Computed values

Within r2SCAN+rVV10, Ti3Au2ZnAl6 in P4/mmm is found to have a volume of 15.4 Å³ per atom.
Within PBE0, NdAsO4 in P21/c is found to have a volume of 13.3 Å³ per atom.
Within HSE06 hybrid DFT, Sr4Pb4FeAl3V4O24 in P-43m is found to have a volume of 11.2 Å³ per atom.
Within r2SCAN meta-GGA, TiPt6Sb in R-3m (no spin) is found to have a volume of 15.9 Å³ per atom.